{"compound": "gaseous ZrBr", "system": "name: zirconium monobromide", "method": "ωB97X-D3(BJ)", "remark": "a ground state's spin is unsure", "Zr-Br distance [Å]": 2.504}